DFT results

Calculations on Y₁₁Pt₄Zn₉ [Cmmm] with r2SCAN yield an EFG V_zz (Pt) of 25.3 ×10²¹ V/m² and a Pt-site field-gradient asymmetry parameter of 0.24.